DFT results

Within HSE06-D3(BJ)//r2SCAN+rVV10, the reaction O-Ta(NMe2)4* + H2S → O-Ta(NMe2)3(SH)* + HNMe2 (co-reactant's ligand exchange; following O-H* + Ta(NMe2)5 → O-Ta(NMe2)4* + HNMe2; the grafted Ta is bonded to one O of the surface) on α-cristobalite SiO2(101) with 4.9 single silanols per nm² (1.63 nm² cell) is found to have a position of the reacted slab's lowest empty electronic state relative to E_vac after release of any product gas of -1.41 eV.

Within HSE06 + transition-state theory with a kT/h prefactor, a missing O atom near the interface of Al-doped HfO2/SiO2 on an Si(001) substrate (0.8 Å into the amorphous SiO2 from interface 2, the first interface of SiO2 with HfO2, total charge 0, reaction: Si-Si + a free H atom → Si• + H-Si, or a bridge of H) (remark: one path at one site in one model; may include a change elsewhere in the stack; not checked against measurements) is found to have a log10 of the reverse-reaction rate per second with zero-point vibrational energy correction, 125 °C of 3.3 and a log10 of the reverse-reaction rate per second with zero-point vibrational energy correction, 400 °C of 7.4.